Computed values

[PET-MAD-S 1.6+D3(BJ) (machine-learned potential)] LiAsH6 (space group R-3): formation energy = 0.31 eV per atom
[LDA] In2AlAs2Sb (space group I-4m2): formation energy = -0.22 eV per atom